Σ7 (321) symmetric tilt boundary about [-111] in CsCl-type NiAl with nickel in place of aluminum, areal solute density 3.26 atoms/nm² by LAK + Landauer transport (remark: the same calculation in r2SCAN missed its lab check on pure metals' clean boundaries; may not be converged) => impurity-induced excess boundary resistance (resistance × area) 0.051 fΩ m², ASR (area-specific resistance) 0.842 fΩ m², mean reflection coefficient for electrons 46.7 %, Landauer G/A 0.5553 ×10¹⁵ S/m²